Q: What does r2SCAN meta-GGA give for the (010) facet of AuRbCsP in Ama2 (11.4 Å film)?
A: The E_vac − EF is 2.03 eV.

Q: What does HSE06 hybrid DFT give for the (100) facet of SnZn5Ca6 in Immm (7.7 Å film)?
A: The E_vac − EF is 3.21 eV.